Relaxed structures from a DFT study of an In vacancy near the interface of Al2O3 on In0.5Ga0.5As(110)

They can include metastable forms and reference structures, such as a clean host or a free molecule. Learned potentials proposed many of the starting structures, and made any amorphous part.

A periodic cell (Al60As54Ga30H4In23O90, net moment 1 μB), relaxed in r2SCAN:
261
Lattice="11.849 0 0 0 12.4576 0 0.4713 -0.3127 30.4117" pbc="T T T"
As 7.341 8.462 0.108
As 1.557 8.394 0.23
As 7.556 4.391 0.399
H 0.778 4.328 0.503
As 1.703 0.243 0.634
Ga 8.988 10.197 0.591
Ga 8.877 6.653 0.702
As 7.921 0.133 0.776
Ga 2.718 10.421 0.936
Ga 2.802 6.424 0.973
Ga 2.932 2.343 1.056
Ga 8.816 2.454 1.183
H 8.729 0.008 2.047
As 10.46 6.015 2.439
In 6.104 8.421 2.435
In 0.067 8.205 2.508
In 5.965 0.068 2.604
In 11.772 0.232 2.643
In 6.048 4.309 2.59
As 10.434 10.392 2.578
As 4.461 6.375 2.714
As 4.416 10.431 2.654
As 4.514 2.212 2.819
As 10.595 2.582 2.779
As 1.551 4.179 4.302
Ga 9.068 6.274 4.498
As 1.67 0.059 4.637
As 1.683 8.294 4.6
As 7.63 8.326 4.571
Ga 8.97 10.408 4.618
As 7.607 0.044 4.666
Ga 9.007 2.137 4.656
As 7.634 4.225 4.665
Ga 2.973 6.15 4.746
Ga 2.987 10.408 4.715
Ga 2.949 2.225 4.805
In 0.149 4.156 6.521
In 6.003 0.002 6.745
In 11.917 0.013 6.71
In 6.008 4.154 6.729
As 10.337 6.201 6.654
In 6.011 8.29 6.656
In 11.907 8.289 6.657
As 4.408 10.373 6.736
As 10.328 10.383 6.691
As 4.405 2.077 6.797
As 10.342 2.102 6.755
As 4.405 6.22 6.752
As 1.622 4.112 8.738
Ga 8.984 6.18 8.742
As 1.65 8.263 8.748
As 1.661 -0.039 8.798
As 7.601 -0.033 8.826
Ga 8.978 2.039 8.824
Ga 3.006 2.057 8.836
As 7.61 4.106 8.811
Ga 3.007 6.176 8.783
As 7.609 8.255 8.75
Ga 3.02 10.336 8.792
Ga 8.956 10.345 8.752
As 4.406 6.131 10.817
In 6.003 8.203 10.829
In 11.903 8.229 10.823
As 4.422 10.289 10.835
As 10.293 10.31 10.835
In 5.973 -0.059 10.884
In 11.916 -0.078 10.877
As 4.373 2.003 10.908
As 10.3 1.993 10.945
In 5.996 4.054 10.879
In 11.912 4.068 10.857
As 10.305 6.143 10.861
Ga 8.839 10.296 12.838
As 1.685 4.04 12.945
Ga 3.074 6.104 12.873
Ga 8.899 6.084 12.916
As 1.706 8.18 12.862
Ga 3.099 10.243 12.912
As 1.731 12.316 12.925
As 7.484 -0.092 13.031
Ga 3.052 1.973 13.004
Ga 8.898 1.952 13.017
As 7.519 4.026 13.022
As 7.548 8.17 12.95
In 11.817 8.145 14.803
As 10.254 10.214 14.807
As 10.304 6.032 14.946
In 11.872 12.249 14.883
As 10.407 1.91 15.038
In 11.97 4.014 15.049
As 4.337 6.098 14.993
As 4.408 10.203 15.031
In 6.002 8.127 15.086
In 5.988 -0.13 15.249
As 4.367 1.963 15.162
In 5.972 4.023 15.177
Ga 2.538 6.348 16.678
Ga 2.704 9.958 16.797
Ga 8.977 10.093 16.889
Ga 2.747 1.958 17.039
As 7.927 3.768 17.02
As 1.586 12.215 16.991
As 7.884 -0.149 17.137
Ga 9.03 5.976 17.064
As 1.038 8.195 17.097
As 7.584 8.025 17.226
As 1.455 4.17 17.308
Ga 9.664 1.76 17.418
H 3.486 9.558 18.195
H 7.188 3.889 18.333
O 3.549 6.683 18.256
O 10.328 10.032 18.327
O 10.751 2.871 18.527
O 3.376 1.505 18.87
O 10.012 5.59 18.863
O 10.465 0.524 18.975
O 5.036 4.159 19.07
Al 11.395 4.485 19.111
Al 11.085 11.401 19.14
Al 2.134 0.152 19.331
Al 3.874 5.4 19.396
Al 3.892 8.022 19.378
O 5.939 11.894 19.438
O 5.314 9.101 19.478
Al 7.098 8.58 19.688
O 8.805 7.762 19.834
Al 9.803 9.177 19.797
O 0.837 11.202 19.792
Al 4.093 2.749 19.92
O 8.063 10.049 19.94
Al 11.129 1.865 20.028
O 1.088 1.398 20.243
O 2.857 4.159 20.181
Al 4.95 10.713 20.153
O 3.245 11.3 20.213
O 6.006 2.35 20.3
Al 6.305 4.079 20.331
Al 9.046 6.124 20.258
O 2.328 8.422 20.304
O 0.781 5.769 20.38
O 4.6 6.682 20.404
Al 6.324 0.667 20.529
O 7.405 5.46 20.491
Al 1.957 10.148 20.613
O 11.113 3.665 20.747
O 11.292 8.551 20.727
O 10.245 10.81 20.821
Al 0.853 7.453 20.894
O 8.013 0.47 21.075
Al 8.505 11.229 21.12
Al 1.744 4.675 21.449
O 6.817 8.005 21.43
Al 5.954 6.422 21.54
O 3.655 2.153 21.599
O 10.462 1.239 21.663
Al 1.951 1.826 21.73
O 5.457 4.596 21.806
O 9.925 6.008 21.845
O 5.333 0.377 21.932
O 5.236 10.223 21.889
Al 11.272 9.957 22.063
Al 10.375 4.283 22.222
O 1.213 9.909 22.193
Al 8.668 1.543 22.333
O 1.286 3.252 22.464
O 8.922 3.333 22.611
Al 6.628 9.341 22.587
O 2.705 5.481 22.691
O 0.644 7.116 22.709
O 7.94 10.583 22.651
O 1.416 0.52 22.784
Al 11.472 0.484 22.911
Al 5.032 1.951 22.858
Al 10.711 7.209 23.008
Al 4.799 11.562 23.01
O 5.23 6.623 23.122
O 6.837 2.134 23.163
Al 4.416 5.019 23.307
O 10.445 8.927 23.254
O 11.096 11.309 23.346
O 3.177 11.093 23.575
O 11.325 4.426 23.683
O 8.945 0.549 23.833
Al 2.035 9.766 23.786
Al 2.032 6.653 23.897
O 2.944 8.243 23.903
O 4.47 3.362 23.99
Al 7.672 3.454 23.988
O 4.299 0.78 24.156
O 11.324 1.665 24.215
Al 0.69 2.998 24.223
O 6.218 8.709 24.177
O 6.125 11.5 24.172
Al 2.479 0.295 24.27
Al 7.891 11.572 24.306
Al 4.588 7.659 24.373
O 10.196 6.662 24.595
O 6.834 4.738 24.699
Al 10.764 10.135 24.673
O 2.168 2.072 24.791
O 3.687 5.998 24.875
O 0.671 9.592 24.931
Al 9.801 1.536 25.052
O 8.972 10.372 25.091
Al 11.334 5.284 25.242
O 8.805 2.97 25.314
Al 3.741 2.611 25.428
O 0.991 6.343 25.384
Al 5.559 0.145 25.483
O 1.946 11.984 25.708
O 12.202 3.759 25.832
Al 6.606 8.415 25.879
O 7.352 0.125 25.951
O 7.574 6.927 26.093
Al 9.327 6.952 26.103
O 4.907 8.05 26.121
Al 6.83 5.264 26.347
O 4.876 1.587 26.435
O 4.736 11.297 26.434
O 3.073 3.888 26.593
Al 3.838 5.52 26.58
O 10.892 10.437 26.597
O 10.237 5.56 26.718
Al 0.807 9.821 26.748
O 10.082 1.431 26.759
Al 8.957 10.047 26.846
O 2.6 9.605 26.853
O 7.128 9.725 26.938
Al 3.015 11.364 26.896
Al 8.915 2.966 27.14
Al 1.236 6.722 27.135
Al 1.443 3.627 27.236
O 5.381 5.391 27.207
O 9.519 8.334 27.18
O 2.95 6.848 27.429
O 7.674 4.202 27.507
O 12.191 8.169 27.549
Al 3.79 8.453 27.455
Al 7.767 0.204 27.68
Al 5.739 10.561 27.745
O 1.044 2.053 27.98
O 0.752 5.187 27.951
O 0.92 11.146 28.048
O 9.029 11.45 27.957
Al 11.14 1.842 28.091
O 3.198 0.189 28.172
Al 4.805 1.027 28.16
O 7.941 1.863 28.19
O 10.338 3.424 28.317
Al 10.846 5.127 28.326
Al 10.891 11.259 28.331
O 6.161 -0.271 28.38
O 4.73 9.423 28.535
Al 10.698 8.176 28.555
Al 1.417 0.301 28.745
Al 6.844 3.172 28.834
O 11.305 0.399 29.033
O 5.321 2.385 29.091
O 10.486 6.553 29.294
O 10.599 9.759 29.357
As 2.619 3.995 30.241

A periodic cell (Al60As54Ga30H4In23O90, charge -3), relaxed in r2SCAN:
261
Lattice="11.849 0 0 0 12.4576 0 0.4713 -0.3127 30.4117" pbc="T T T"
As 7.346 8.47 0.136
As 1.605 8.403 0.241
As 7.621 4.308 0.411
As 7.801 0.06 0.452
As 1.784 0.265 0.587
Ga 9.557 2.588 0.569
H 0.85 4.317 0.605
Ga 8.896 10.294 0.631
Ga 8.778 6.585 0.685
Ga 3.107 2.36 0.922
Ga 2.753 10.444 0.93
Ga 2.848 6.439 1.006
H 8.81 0.67 1.445
As 10.449 6.046 2.412
In 6.104 8.438 2.437
In 6.129 0.047 2.476
In 6.142 4.289 2.542
In 0.05 8.24 2.472
As 10.463 10.452 2.54
In 11.842 0.284 2.596
As 4.462 10.482 2.643
As 4.524 6.357 2.728
As 4.615 2.182 2.764
As 10.641 2.58 2.773
As 1.615 4.244 4.275
Ga 9.099 6.316 4.476
As 1.725 0.102 4.612
As 7.683 0.087 4.605
Ga 9.074 2.179 4.575
As 7.688 4.261 4.647
As 1.712 8.341 4.563
As 7.684 8.386 4.554
Ga 9.045 10.464 4.585
Ga 3.017 2.266 4.719
Ga 3.028 6.206 4.733
Ga 3.03 10.452 4.681
In 0.198 4.206 6.477
As 10.392 6.264 6.636
In 0.114 8.354 6.631
In 6.08 8.366 6.635
In 0.121 0.093 6.675
In 6.064 0.073 6.666
As 10.38 2.166 6.712
In 6.06 4.225 6.69
As 4.467 6.303 6.744
As 4.465 10.44 6.7
As 10.389 10.452 6.68
As 4.456 2.146 6.752
As 1.688 4.204 8.702
Ga 9.045 6.265 8.722
As 7.675 8.347 8.739
As 1.703 8.356 8.736
Ga 3.082 10.427 8.747
Ga 9.016 10.443 8.734
As 1.718 0.051 8.77
As 7.648 0.061 8.777
Ga 3.074 2.145 8.803
Ga 9.041 2.131 8.768
As 7.66 4.196 8.782
Ga 3.067 6.273 8.765
In 11.971 0.034 10.846
In 6.048 4.177 10.845
In 11.985 4.177 10.821
As 4.455 6.255 10.812
In 6.065 8.318 10.81
In 11.964 8.349 10.821
As 4.482 10.406 10.784
As 10.344 10.422 10.832
In 6.045 0.052 10.857
As 4.431 2.11 10.896
As 10.363 2.113 10.87
As 10.371 6.253 10.851
Ga 8.899 10.423 12.85
As 1.754 -0.019 12.916
Ga 8.964 2.092 12.916
As 1.764 4.169 12.912
Ga 8.975 6.232 12.916
Ga 3.111 6.255 12.865
As 1.751 8.336 12.876
As 7.592 8.294 12.949
Ga 3.168 10.395 12.859
As 7.558 0.052 13
Ga 3.111 2.072 13.006
As 7.58 4.17 12.978
In 11.846 -0.066 14.855
As 10.456 2.107 14.886
In 11.932 8.358 14.9
As 10.258 10.339 14.865
As 4.544 10.441 14.911
In 12.029 4.162 14.988
As 4.343 6.23 15.002
As 10.402 6.224 14.959
In 5.948 4.143 15.073
In 5.999 8.279 15.067
As 4.42 2.034 15.168
In 6.232 0.042 15.334
Ga 2.56 6.441 16.73
Ga 2.945 10.283 16.748
As 1.555 -0.109 16.943
As 7.877 3.958 16.901
Ga 2.761 2.005 17.042
Ga 9.007 6.133 16.996
Ga 8.939 10.335 16.957
Ga 9.47 1.904 17.135
As 1.306 8.46 17.14
As 7.569 8.184 17.21
As 1.432 4.227 17.308
As 7.843 0.061 17.453
H 3.848 10.316 18.042
H 7.139 4.017 18.214
O 10.633 2.719 18.436
O 3.548 6.604 18.354
O 10.276 9.961 18.381
O 9.966 5.529 18.822
O 3.356 1.445 18.878
Al 11.249 4.311 18.979
O 5.032 4.051 19.129
O 10.423 0.373 19.158
Al 11.034 11.289 19.25
Al 2.083 0.099 19.317
Al 3.837 5.258 19.434
O 5.196 8.972 19.524
O 5.904 11.756 19.543
Al 3.867 7.83 19.587
Al 7.037 8.506 19.708
O 8.736 7.66 19.828
Al 9.742 9.077 19.83
O 0.83 11.102 19.753
Al 11.047 1.75 20.024
Al 4.083 2.626 19.976
O 8.019 9.946 20.018
O 1.045 1.333 20.242
O 2.835 4.028 20.22
Al 9.017 6.024 20.242
Al 4.853 10.613 20.179
O 5.987 2.241 20.349
O 3.188 11.276 20.3
Al 6.284 3.964 20.407
O 2.327 8.382 20.373
O 7.38 5.351 20.524
O 0.849 5.741 20.45
O 4.557 6.496 20.524
Al 6.32 0.556 20.581
O 11.02 3.584 20.665
Al 1.92 10.112 20.673
O 11.242 8.444 20.762
O 10.203 10.689 20.889
Al 0.837 7.396 20.966
O 7.994 0.384 21.174
Al 8.469 11.145 21.179
Al 1.73 4.597 21.476
O 6.759 7.909 21.456
Al 5.957 6.295 21.62
Al 1.894 1.744 21.737
O 3.614 2.046 21.65
O 10.435 1.213 21.759
O 9.902 5.915 21.819
O 5.464 4.473 21.893
O 5.184 10.127 21.916
O 5.327 0.303 21.994
Al 11.219 9.86 22.121
Al 10.339 4.18 22.198
O 1.153 9.828 22.228
Al 8.655 1.458 22.43
O 1.217 3.171 22.465
O 8.868 3.266 22.628
Al 6.58 9.263 22.615
O 2.677 5.385 22.738
O 7.884 10.506 22.706
O 1.351 0.444 22.795
O 0.599 7.057 22.761
Al 5.004 1.858 22.924
Al 11.414 0.409 22.993
Al 10.656 7.124 22.996
Al 4.766 11.476 23.038
O 5.209 6.514 23.188
O 6.809 2.041 23.25
O 10.361 8.836 23.277
Al 4.378 4.921 23.372
O 11.043 11.22 23.389
O 3.132 11.01 23.538
O 11.271 4.342 23.671
Al 1.993 9.696 23.838
O 8.931 0.47 23.946
Al 1.986 6.572 23.93
O 2.907 8.159 23.906
O 4.42 3.271 24.049
Al 7.66 3.369 24.044
O 4.248 0.686 24.194
O 6.155 8.628 24.198
O 6.066 11.406 24.228
Al 2.436 0.21 24.26
O 11.293 1.562 24.323
Al 0.635 2.916 24.25
Al 4.534 7.568 24.407
Al 7.832 11.511 24.38
O 10.1 6.566 24.556
O 6.811 4.664 24.723
Al 10.702 10.045 24.709
O 2.117 1.983 24.804
O 3.621 5.909 24.916
O 0.591 9.448 24.918
O 8.91 10.275 25.125
Al 9.801 1.429 25.228
Al 11.272 5.218 25.233
O 8.8 2.889 25.356
O 0.927 6.28 25.392
Al 5.483 0.056 25.54
Al 3.666 2.532 25.484
O 1.861 11.838 25.632
O 12.153 3.712 25.826
Al 6.537 8.343 25.901
O 7.279 0.014 26.02
O 7.514 6.866 26.106
Al 9.268 6.913 26.077
O 4.856 7.945 26.148
Al 6.768 5.198 26.369
O 4.847 1.545 26.459
O 4.597 11.236 26.466
O 2.96 3.785 26.649
Al 3.742 5.408 26.623
O 10.889 10.385 26.595
O 10.232 5.598 26.708
O 2.562 9.46 26.731
Al 0.777 9.703 26.722
Al 8.837 9.969 26.87
O 10.005 1.376 26.958
O 7.022 9.657 26.962
Al 2.835 11.281 26.952
Al 1.165 6.642 27.146
Al 8.851 2.916 27.182
O 5.301 5.29 27.206
O 9.46 8.291 27.166
Al 1.297 3.532 27.293
O 7.608 4.17 27.528
O 2.88 6.756 27.452
Al 3.716 8.363 27.454
O 12.131 8.095 27.556
Al 7.708 0.145 27.771
Al 5.619 10.511 27.752
O 8.974 11.359 27.94
O 0.682 5.131 27.977
O 1.081 11.044 27.971
O 3.107 0.229 28.11
O 0.865 2.039 28.142
Al 4.737 0.994 28.182
O 7.791 1.838 28.173
O 10.23 3.493 28.218
Al 10.771 5.13 28.322
Al 10.837 11.142 28.286
O 6.054 12.124 28.395
O 4.619 9.361 28.541
Al 10.922 1.822 28.563
Al 10.633 8.133 28.564
Al 1.343 0.268 28.726
Al 6.781 3.152 28.894
O 11.355 0.16 29.015
O 5.241 2.334 29.17
O 10.426 6.533 29.308
O 10.581 9.704 29.346
As 2.644 4.032 30.26

A periodic cell (Al60As54Ga30H4In23O90, charge -2, net moment 1 μB), relaxed in r2SCAN:
261
Lattice="11.849 0 0 0 12.4576 0 0.4713 -0.3127 30.4117" pbc="T T T"
As 7.35 8.496 0.122
As 1.618 8.431 0.213
As 7.567 4.363 0.404
As 1.867 0.329 0.577
H 0.951 4.284 0.645
Ga 8.969 10.253 0.615
As 7.984 0.138 0.681
Ga 3.33 2.432 0.68
Ga 9.225 2.489 0.738
Ga 8.815 6.632 0.686
Ga 2.773 10.478 0.881
Ga 2.882 6.479 0.956
H 8.847 0.239 1.92
As 10.467 6.059 2.402
In 6.124 8.468 2.441
In 6.079 0.104 2.527
In 0.09 8.247 2.468
As 10.516 10.466 2.531
In 0.051 0.318 2.572
In 6.139 4.325 2.594
As 4.468 10.501 2.611
As 4.596 2.239 2.708
As 10.671 2.623 2.71
As 4.527 6.395 2.709
As 1.607 4.281 4.255
Ga 9.121 6.347 4.475
As 7.704 8.412 4.546
As 1.74 0.13 4.605
As 7.688 0.115 4.612
Ga 9.101 2.198 4.558
As 1.729 8.365 4.56
Ga 9.062 10.493 4.572
Ga 3.009 2.305 4.684
As 7.72 4.286 4.652
Ga 3.034 6.233 4.725
Ga 3.046 10.478 4.662
In 0.218 4.241 6.478
As 10.406 6.292 6.63
In 0.124 8.382 6.63
In 6.088 8.39 6.628
In 0.134 0.115 6.672
In 6.07 0.1 6.68
As 4.458 2.172 6.714
As 10.402 2.194 6.69
In 6.071 4.243 6.689
As 4.479 6.322 6.725
As 4.474 10.464 6.682
As 10.398 10.479 6.667
Ga 9.046 2.152 8.75
As 1.699 4.225 8.696
Ga 9.051 6.287 8.716
As 1.713 8.376 8.728
As 7.679 8.368 8.728
Ga 3.09 10.446 8.735
Ga 9.021 10.463 8.726
As 1.729 0.071 8.76
As 7.657 0.083 8.777
Ga 3.083 2.165 8.783
As 7.668 4.217 8.774
Ga 3.078 6.293 8.753
In 11.976 0.05 10.836
As 10.369 2.129 10.849
In 6.052 4.192 10.839
In 11.989 4.194 10.815
As 4.46 6.271 10.8
As 10.377 6.27 10.841
In 6.069 8.334 10.804
In 11.969 8.365 10.815
As 4.487 10.422 10.771
As 10.349 10.437 10.819
In 6.048 0.069 10.857
As 4.435 2.127 10.879
Ga 3.168 10.406 12.846
Ga 8.903 10.434 12.84
As 1.755 -0.008 12.906
Ga 8.966 2.105 12.9
As 1.765 4.181 12.904
Ga 8.979 6.245 12.909
Ga 3.11 6.266 12.853
As 1.753 8.348 12.87
As 7.596 8.306 12.94
As 7.564 0.064 12.993
Ga 3.11 2.083 12.993
As 7.584 4.183 12.969
In 11.843 -0.058 14.845
As 10.453 2.115 14.872
In 11.937 8.371 14.9
As 10.257 10.345 14.858
As 4.546 10.451 14.895
In 12.029 4.168 14.982
As 4.342 6.235 14.99
As 10.407 6.234 14.954
In 5.946 4.147 15.061
In 5.994 8.286 15.054
As 4.416 2.04 15.158
In 6.231 0.05 15.323
Ga 2.559 6.444 16.719
Ga 2.957 10.297 16.741
As 1.549 -0.107 16.936
As 7.871 3.963 16.893
Ga 8.93 10.336 16.947
Ga 2.755 2.005 17.036
Ga 9.003 6.136 16.985
Ga 9.456 1.909 17.117
As 1.32 8.472 17.137
As 7.563 8.184 17.198
As 1.429 4.228 17.305
As 7.835 0.063 17.446
H 3.871 10.352 18.028
H 7.134 4.022 18.208
O 3.545 6.591 18.347
O 10.628 2.708 18.426
O 10.266 9.951 18.375
O 9.96 5.523 18.823
O 3.346 1.436 18.883
Al 11.237 4.3 18.97
O 5.025 4.035 19.131
O 10.402 0.362 19.164
Al 11.02 11.282 19.24
Al 2.071 0.092 19.31
Al 3.826 5.242 19.422
O 5.183 8.954 19.518
Al 3.855 7.811 19.584
O 5.898 11.738 19.561
Al 7.029 8.492 19.691
O 0.816 11.095 19.744
O 8.728 7.648 19.826
Al 9.732 9.067 19.821
Al 11.034 1.744 20.013
Al 4.07 2.616 19.978
O 8.008 9.932 20.008
O 1.031 1.321 20.245
O 2.828 4.018 20.224
Al 9.011 6.014 20.243
Al 4.836 10.592 20.168
O 3.174 11.26 20.3
O 5.967 2.23 20.37
Al 6.274 3.953 20.409
O 2.316 8.365 20.374
O 7.375 5.337 20.526
O 0.839 5.73 20.465
O 4.542 6.476 20.522
Al 6.293 0.544 20.595
O 10.999 3.576 20.661
Al 1.903 10.095 20.651
O 11.233 8.437 20.766
O 10.188 10.679 20.887
Al 0.826 7.385 20.97
O 7.972 0.375 21.172
Al 8.452 11.136 21.161
O 6.751 7.895 21.445
Al 1.727 4.589 21.48
Al 5.947 6.285 21.613
Al 1.88 1.736 21.736
O 3.599 2.043 21.659
O 10.42 1.21 21.753
O 9.892 5.91 21.832
O 5.463 4.467 21.902
O 5.165 10.101 21.918
O 5.296 0.292 22.012
Al 11.207 9.849 22.113
Al 10.331 4.172 22.197
O 1.147 9.827 22.22
Al 8.643 1.456 22.408
O 1.202 3.163 22.466
O 8.857 3.26 22.64
Al 6.572 9.239 22.604
O 7.869 10.493 22.693
O 1.344 0.44 22.805
O 2.668 5.373 22.752
O 0.593 7.054 22.773
Al 4.988 1.859 22.923
Al 11.405 0.402 22.977
Al 10.65 7.112 23.011
Al 4.756 11.445 23.033
O 5.201 6.516 23.183
O 6.79 2.038 23.252
O 10.366 8.827 23.289
Al 4.374 4.921 23.372
O 11.036 11.215 23.384
O 3.125 11.016 23.575
O 11.255 4.329 23.681
Al 1.983 9.687 23.817
O 8.908 0.46 23.919
Al 1.979 6.565 23.936
O 2.899 8.158 23.92
Al 7.633 3.368 24.04
O 4.417 3.273 24.052
O 4.236 0.719 24.243
Al 0.624 2.909 24.247
O 6.162 8.619 24.201
O 6.054 11.406 24.226
Al 2.42 0.214 24.277
O 11.276 1.557 24.31
Al 7.825 11.489 24.348
Al 4.533 7.567 24.411
O 10.106 6.561 24.584
O 6.792 4.654 24.747
Al 10.698 10.041 24.703
O 2.102 1.984 24.814
O 3.628 5.914 24.922
O 0.603 9.474 24.934
O 8.906 10.28 25.122
Al 9.765 1.432 25.172
Al 11.259 5.198 25.244
O 8.764 2.879 25.367
O 0.919 6.26 25.401
Al 5.493 0.065 25.532
Al 3.677 2.501 25.472
O 1.863 11.86 25.675
O 12.139 3.691 25.839
Al 6.542 8.336 25.907
O 7.284 0.026 26.001
O 7.502 6.848 26.131
Al 9.256 6.883 26.098
O 4.85 7.964 26.154
Al 6.752 5.183 26.393
O 4.864 1.541 26.505
O 4.64 11.236 26.482
O 2.981 3.78 26.634
Al 3.747 5.41 26.623
O 10.855 10.368 26.603
O 10.175 5.517 26.72
Al 0.762 9.717 26.74
O 2.551 9.493 26.815
O 9.99 1.352 26.901
Al 8.877 9.969 26.873
Al 2.889 11.279 26.926
O 7.051 9.649 26.963
Al 1.16 6.636 27.149
Al 8.819 2.891 27.191
O 5.293 5.296 27.246
O 9.461 8.268 27.174
Al 1.333 3.539 27.275
O 2.874 6.757 27.45
Al 3.718 8.36 27.48
O 7.567 4.116 27.552
O 12.129 8.091 27.553
Al 7.71 0.119 27.729
Al 5.656 10.48 27.767
O 0.663 5.117 27.966
O 0.953 11.061 28.014
O 8.979 11.364 27.973
O 3.113 0.17 28.123
O 0.899 2.014 28.082
Al 4.745 0.918 28.196
O 7.797 1.792 28.221
Al 10.983 1.784 28.346
O 10.221 3.418 28.295
Al 10.76 5.087 28.332
Al 10.868 11.157 28.314
O 6.093 12.093 28.422
Al 10.635 8.119 28.561
O 4.649 9.343 28.558
Al 1.353 0.247 28.764
Al 6.763 3.104 28.93
O 11.31 0.229 29.066
O 5.22 2.231 29.274
O 10.428 6.511 29.298
O 10.586 9.695 29.349
As 2.669 4.081 30.189
